[GGA-PBE] NiCoSi2 (space group #25), (110) surface plane, d_slab = 6.5 Å (remark: doubtful: it includes the strain energy of another functional's geometry): surface energy per unit area = 1.36 J/m^2
[MACE-MPA-0+D3(BJ) (machine-learned potential)] CdMgSSe (space group #156), (11-20) surface plane, d_slab = 6.3 Å: surface energy per unit area = 0.58 J/m^2